With RPBE at r2SCAN's lattice, we obtain for Hf-site Mg neighboring O-site S in monoclinic hafnia (q = +4, 3-coordinate O site, point group C1) a mean distance from S to 2 O neighbours (for the defect's S) of 1.538 Å.